First-principles data

1. MnVCo₄Sn₆ (Immm): r²SCAN magnetic moment 0.83 μB/atom
2. RuCo2PtAl4 (R-3m), (11-20) surface, 4.1 Å film: MS-PBEl magnetic moment 0.38 μB/atom
3. CdMn2Br6 (C2/m): N12 magnetic moment 1.11 μB/atom
4. KOsOCl₄ (C2/m): HSE06+D3(BJ) (remark: doubtful) magnetic moment 0.14 μB/atom